With BEEF-vdW, we obtain for Au₈In₂SnPbSb₄ (Cmmm, orthorhombic) (remark: doubtful: it includes the strain energy of another functional's geometry) an E_mix (ref. Au₄InSnSb₂ and Au₄InPbSb₂, both I4/mmm) of -1.755 meV per atom.